- the aqueous conversion of [Sn(C3H4N2)2(H2O)3]²⁺ (roughly square pyramidal, singlet, ligand bound by 2 ring N, protonated at ring N ×2) to [Sn(C3H4N2)2(H2O)]²⁺ (trigonal pyramidal, singlet, ligand bound by 2 ring N, protonated at ring N ×2), balanced by liquid water; ligand, in any protonation state: pyrazole: PBE0-D3(BJ)/SMD//B3LYP-D4 with no outer waters (remark: not checked against measurements) ΔG° at 25 °C -1.0 kJ/mol
- the aqueous conversion of [Sn(CH2N5)(CH3N5)(OH)] (distorted trigonal pyramidal, singlet, ligand bound by 2 ring N, protonated at ring N) to [Sn(CH2N5)2(H2O)2] (seesaw, singlet, ligand bound by 2 ring N), balanced by liquid water; ligand, in any protonation state: 5-aminotetrazolate: PBE0-D3(BJ)/SMD//B3LYP-D4 with no outer waters (remark: not checked against measurements) ΔG° at 25 °C 16.1 kJ/mol
- aqueous conversion of [Mo(C6H4O2)(H2O)4]⁺ (octahedral, quartet, ligand bound by 2 phenolic O) to [Mo(C6H5O2)(OH)(H2O)4]⁺ (octahedral, quartet, ligand bound by 1 phenolic O, protonated at phenolic O), balanced by liquid water; ligand, in any protonation state: catecholate: LC-ωPBE-D3(BJ)/SMD//B3LYP-D4 with no outer waters (remark: not checked against measurements; a structure keeps a stray imaginary mode) ΔG° at 25 °C 25.7 kJ/mol
- aqueous conversion of [Ce(C10H13N2O8)(H2O)2] (distorted dodecahedral, doublet, ligand bound by 2 amine N and 4 carboxyl O, protonated at carboxyl O) to [Ce(C10H13N2O8)(H2O)] (pentagonal bipyramidal, doublet, ligand bound by 2 amine N and 4 carboxyl O, protonated at carboxyl O), balanced by liquid water; ligand, in any protonation state: ethylenediaminetetraacetate: PBE0-D3(BJ)/SMD//B3LYP-D4 with no outer waters (remark: not checked against measurements) ΔG° at 25 °C 1.8 kJ/mol
- aqueous conversion of [Ba(C2HO4)(H2O)7]⁺ (tricapped trigonal prismatic, singlet, ligand bound by 2 carboxyl O, protonated at carboxyl O) to [Ba(C2HO4)(H2O)6]⁺ (dodecahedral, singlet, ligand bound by 2 carboxyl O, protonated at carboxyl O), balanced by liquid water; ligand, in any protonation state: oxalate: PBE0-D3(BJ)/SMD//B3LYP-D4 with no outer waters (remark: not checked against measurements) ΔG° at 25 °C 0.4 kJ/mol
- aqueous conversion of [Sc(C2H7O7P2)(H2O)6]²⁺ (square antiprismatic, singlet, ligand bound by 2 phosphoryl O, protonated at alcohol O and phosphoryl O ×3) to [Sc(C2H7O7P2)(H2O)5]²⁺ (capped trigonal prismatic, singlet, ligand bound by 2 phosphoryl O, protonated at alcohol O and phosphoryl O ×3), balanced by liquid water; ligand, in any protonation state: 1-hydroxyethane-1,1-diphosphonate: ωB97M-V/SMD//B3LYP-D4 with no outer waters (remark: not checked against measurements) ΔG° at 25 °C -4.9 kJ/mol
- the aqueous conversion of [Ce(HO2)(O2)(H2O)5]⁺ (roughly capped square antiprismatic, singlet, ligand bound by 3 O and 1 OH, protonated at coordinated O) to [Ce(HO2)(O2)(H2O)4]⁺ (dodecahedral, singlet, ligand bound by 3 O and 1 OH, protonated at coordinated O), balanced by liquid water; ligand, in any protonation state: peroxide: ωB97M-V/SMD//B3LYP-D4 with no outer waters (remark: not checked against measurements) ΔG° at 25 °C -2.0 kJ/mol
- the aqueous conversion of [Cu(NH3)(H2O)5]³⁺ (octahedral, triplet) to [Cu(NH3)(H2O)5]³⁺ (octahedral, singlet): ωB97M-V/SMD//B3LYP-D4 with no outer waters (remark: not checked against measurements) ΔG° at 25 °C 51.8 kJ/mol
- the aqueous conversion of [Sc(C2H4NO2)(OH)(H2O)4]⁺ (pentagonal bipyramidal, singlet, ligand bound by 1 amine N and 1 carboxyl O) to [Sc(C2H4NO2)(OH)(H2O)3]⁺ (octahedral, singlet, ligand bound by 1 amine N and 1 carboxyl O), balanced by liquid water; ligand, in any protonation state: glycinate: ωB97M-V/SMD//B3LYP-D4 with no outer waters (remark: not checked against measurements) ΔG° at 25 °C -3.4 kJ/mol
- aqueous conversion of [Pd(C2H3O2)2(H2O)2] (square planar, singlet, ligand bound by 2 carboxyl O) to [Pd(C2H3O2)2(H2O)] (square planar, singlet, ligand bound by 3 carboxyl O), balanced by liquid water; ligand, in any protonation state: acetate: PBE0-D3(BJ)/SMD//B3LYP-D4 with no outer waters (remark: not checked against measurements) ΔG° at 25 °C 16.4 kJ/mol
- aqueous conversion of [Ce(SO4)(OH)(H2O)7]⁺ (tricapped trigonal prismatic, singlet, ligand bound by 1 sulfuryl O) to [Ce(SO4)(OH)(H2O)6]⁺ (dodecahedral, singlet, ligand bound by 1 sulfuryl O), balanced by liquid water; ligand, in any protonation state: sulfate: LC-ωPBE-D3(BJ)/SMD//B3LYP-D4 with no outer waters (remark: not checked against measurements) ΔG° at 25 °C -17.9 kJ/mol
- the aqueous conversion of [Ni(C3H4N2)2(OH)(H2O)3]⁺ (octahedral, triplet, ligand bound by 2 ring N, protonated at ring N ×2) to [Ni(C3H3N2)(C3H4N2)(H2O)4]⁺ (octahedral, triplet, ligand bound by 2 ring N, protonated at ring N), balanced by liquid water; ligand, in any protonation state: pyrazole: PBE0-D3(BJ)/SMD//B3LYP-D4 with no outer waters (remark: not checked against measurements) ΔG° at 25 °C -4.0 kJ/mol
- aqueous conversion of [Ce(C7H4O3)(H2O)6]⁺ (square antiprismatic, doublet, ligand bound by 1 carboxyl O and 1 phenolic O) to [Ce(C7H4O3)(H2O)5]⁺ (capped trigonal prismatic, doublet, ligand bound by 1 carboxyl O and 1 phenolic O), balanced by liquid water; ligand, in any protonation state: salicylate: r2SCAN-D4/SMD//B3LYP-D4 with no outer waters (remark: not checked against measurements; Ce's f orbital was held fixed, which can move it by several kJ/mol) ΔG° at 25 °C 0.8 kJ/mol
- aqueous conversion of [Ba(NH3)(OH)(H2O)6]⁺ (distorted dodecahedral, singlet) to [Ba(NH3)(OH)(H2O)5]⁺ (capped octahedral, singlet), stoichiometry completed with H₂O(l): LC-ωPBE-D3(BJ)/SMD//B3LYP-D4 with no outer waters (remark: not checked against measurements) ΔG° at 25 °C 13.1 kJ/mol
- the aqueous conversion of [Co(C3H4N2)(OH)(H2O)4]²⁺ (octahedral, singlet, ligand bound by 1 ring N, protonated at ring N) to [Co(C3H3N2)(H2O)5]²⁺ (octahedral, quintet, ligand bound by 1 ring N), balanced by liquid water; ligand, in any protonation state: imidazole: LC-ωPBE-D3(BJ)/SMD//B3LYP-D4 with no outer waters (remark: not checked against measurements) ΔG° at 25 °C -19.3 kJ/mol
- aqueous conversion of [Pt(C3H2O4)(OH)2(H2O)2] (octahedral, singlet, ligand bound by 2 carboxyl O) to [Pt(C3H3O4)(OH)3(H2O)2] (octahedral, singlet, ligand bound by 1 carboxyl O, protonated at carboxyl O), balanced by liquid water; ligand, in any protonation state: malonate: ωB97M-V/SMD//B3LYP-D4 with no outer waters (remark: not checked against measurements) ΔG° at 25 °C 16.6 kJ/mol
- the aqueous conversion of [Y(C5H7O2)(OH)(H2O)5]⁺ (square antiprismatic, singlet, ligand bound by 2 carbonyl O) to [Y(C5H7O2)(OH)(H2O)4]⁺ (pentagonal bipyramidal, singlet, ligand bound by 2 carbonyl O), balanced by liquid water; ligand, in any protonation state: acetylacetonate: r2SCAN-D4/SMD//B3LYP-D4 with no outer waters (remark: not checked against measurements) ΔG° at 25 °C -2.0 kJ/mol
- aqueous conversion of [Zn(C6H6NO6)(H2O)2]⁻ (distorted octahedral, singlet, ligand bound by 1 amine N and 3 carboxyl O) to [Zn(C6H6NO6)(H2O)3]⁻ (octahedral, singlet, ligand bound by 1 amine N and 2 carboxyl O), balanced by liquid water; ligand, in any protonation state: nitrilotriacetate: LC-ωPBE-D3(BJ)/SMD//B3LYP-D4 with no outer waters (remark: not checked against measurements) ΔG° at 25 °C 30.0 kJ/mol
- the aqueous conversion of [Zn(C7H3NO4)(H2O)3] (octahedral, singlet, ligand bound by 2 carboxyl O and 1 ring N) to [Zn(C7H3NO4)(H2O)2] (trigonal bipyramidal, singlet, ligand bound by 2 carboxyl O and 1 ring N), balanced by liquid water; ligand, in any protonation state: dipicolinate: ωB97M-V/SMD//B3LYP-D4 with 12 explicit outer waters and a learned potential's vibrations (remark: not checked against measurements; unsure by about 10 kJ/mol) ΔG° at 25 °C 7.0 kJ/mol
- aqueous conversion of [Co(C2H3O2)3(H2O)3]⁻ (octahedral, quartet, ligand bound by 3 carboxyl O) to [Co(C2H3O2)3(H2O)]⁻ (octahedral, quartet, ligand bound by 5 carboxyl O), balanced by liquid water; ligand, in any protonation state: acetate: ωB97M-V/SMD//B3LYP-D4 with 12 explicit outer waters and a learned potential's vibrations (remark: not checked against measurements; unsure by about 10 kJ/mol) ΔG° at 25 °C 20.0 kJ/mol
- aqueous conversion of [Co(C2H2N3)(C2H3N3)(H2O)4]⁺ (octahedral, quartet, ligand bound by 2 ring N, protonated at ring N) to [Co(C2H2N3)(C2H3N3)(H2O)3]⁺ (trigonal bipyramidal, quartet, ligand bound by 2 ring N, protonated at ring N), balanced by liquid water; ligand, in any protonation state: 1,2,4-triazole: ωB97M-V/SMD//B3LYP-D4 with no outer waters (remark: not checked against measurements) ΔG° at 25 °C 12.9 kJ/mol
- the aqueous conversion of [TiO(C2H4O2)(OH)2]²⁻ (distorted square pyramidal, singlet, ligand bound by 2 alcohol O) to [TiO(C2H5O2)(OH)3]²⁻ (square pyramidal, singlet, ligand bound by 1 alcohol O, protonated at alcohol O), balanced by liquid water; ligand, in any protonation state: ethylene glycol: r2SCAN-D4/SMD//B3LYP-D4 with no outer waters (remark: not checked against measurements) ΔG° at 25 °C 9.8 kJ/mol
- aqueous conversion of [Ge(H2PO4)2(OH)3(H2O)]⁻ (octahedral, singlet, ligand bound by 2 phosphoryl O, protonated at phosphoryl O ×4) to [Ge(H2PO4)2(OH)3]⁻ (trigonal bipyramidal, singlet, ligand bound by 2 phosphoryl O, protonated at phosphoryl O ×4), balanced by liquid water; ligand, in any protonation state: phosphate: ωB97M-V/SMD//B3LYP-D4 with 12 explicit outer waters and a learned potential's vibrations (remark: not checked against measurements; unsure by about 10 kJ/mol) ΔG° at 25 °C 24.0 kJ/mol
- aqueous conversion of [Mn(C6H5O7)(OH)(H2O)4]²⁻ (distorted octahedral, sextet, ligand bound by 1 carboxyl O, protonated at alcohol O) to [Mn(C6H5O7)(OH)(H2O)]²⁻ (trigonal bipyramidal, sextet, ligand bound by 1 alcohol OH and 2 carboxyl O, protonated at coordinated alcohol O), balanced by liquid water; ligand, in any protonation state: citrate: LC-ωPBE-D3(BJ)/SMD//B3LYP-D4 with no outer waters (remark: not checked against measurements) ΔG° at 25 °C -54.2 kJ/mol
- aqueous conversion of [Cd(H3SiO4)(OH)(H2O)4] (distorted octahedral, singlet, ligand bound by 1 O, protonated at O ×3) to [Cd(H3SiO4)(OH)(H2O)2] (tetrahedral, singlet, ligand bound by 1 O, protonated at O ×3), balanced by liquid water; ligand, in any protonation state: silicate: LC-ωPBE-D3(BJ)/SMD//B3LYP-D4 with no outer waters (remark: not checked against measurements) ΔG° at 25 °C -12.7 kJ/mol
- aqueous conversion of [Zr(C2H3O2)(OH)(H2O)5]²⁺ (dodecahedral, singlet, ligand bound by 2 carboxyl O) to [Zr(C2H3O2)(OH)(H2O)4]²⁺ (pentagonal bipyramidal, singlet, ligand bound by 2 carboxyl O), balanced by liquid water; ligand, in any protonation state: acetate: ωB97M-V/SMD//B3LYP-D4 with no outer waters (remark: not checked against measurements) ΔG° at 25 °C 0.1 kJ/mol
- aqueous conversion of [Pb(CH2N5)2(H2O)3] (roughly square pyramidal, singlet, ligand bound by 2 ring N) to [Pb(CH2N5)(CH3N5)(OH)] (trigonal pyramidal, singlet, ligand bound by 2 ring N, protonated at ring N), balanced by liquid water; ligand, in any protonation state: 5-aminotetrazolate: ωB97M-V/SMD//B3LYP-D4 with no outer waters (remark: not checked against measurements) ΔG° at 25 °C -4.2 kJ/mol
- the aqueous conversion of [Hf(C6H6NO6)(OH)(H2O)3] (dodecahedral, singlet, ligand bound by 1 amine N and 3 carboxyl O) to [Hf(C6H6NO6)(OH)(H2O)2] (capped octahedral, singlet, ligand bound by 1 amine N and 3 carboxyl O), balanced by liquid water; ligand, in any protonation state: nitrilotriacetate: r2SCAN-D4/SMD//B3LYP-D4 with no outer waters (remark: not checked against measurements) ΔG° at 25 °C -1.7 kJ/mol
- aqueous conversion of [Mn(C2H3O2)2(H2O)3] (octahedral, sextet, ligand bound by 3 carboxyl O) to [Mn(C2H3O2)2(H2O)4] (octahedral, sextet, ligand bound by 2 carboxyl O), balanced by liquid water; ligand, in any protonation state: acetate: ωB97M-V/SMD//B3LYP-D4 with 12 explicit outer waters and a learned potential's vibrations (remark: not checked against measurements; unsure by about 10 kJ/mol; a structure keeps a stray imaginary mode) ΔG° at 25 °C 11.0 kJ/mol
- the aqueous conversion of [Fe(C7H6N2)(H2O)5]³⁺ (octahedral, sextet, ligand bound by 1 ring N, protonated at ring N) to [Fe(C7H6N2)(H2O)6]³⁺ (pentagonal bipyramidal, sextet, ligand bound by 1 ring N, protonated at ring N), balanced by liquid water; ligand, in any protonation state: benzimidazole: ωB97M-V/SMD//B3LYP-D4 with no outer waters (remark: not checked against measurements) ΔG° at 25 °C 46.4 kJ/mol
- the aqueous conversion of [Ge(C6H5O)(OH)3(H2O)] (trigonal bipyramidal, singlet, ligand bound by 1 phenolic O) to [Ge(C6H5O)(OH)3] (tetrahedral, singlet, ligand bound by 1 phenolic O), balanced by liquid water; ligand, in any protonation state: phenolate: LC-ωPBE-D3(BJ)/SMD//B3LYP-D4 with no outer waters (remark: not checked against measurements) ΔG° at 25 °C -23.3 kJ/mol
- aqueous conversion of [Ca(C6H5O2)(H2O)5]⁺ (pentagonal bipyramidal, singlet, ligand bound by 1 phenolic O and 1 phenolic OH, protonated at coordinated phenolic O) to [Ca(C6H5O2)(H2O)4]⁺ (octahedral, singlet, ligand bound by 1 phenolic O and 1 phenolic OH, protonated at coordinated phenolic O), balanced by liquid water; ligand, in any protonation state: catecholate: LC-ωPBE-D3(BJ)/SMD//B3LYP-D4 with no outer waters (remark: not checked against measurements) ΔG° at 25 °C 2.2 kJ/mol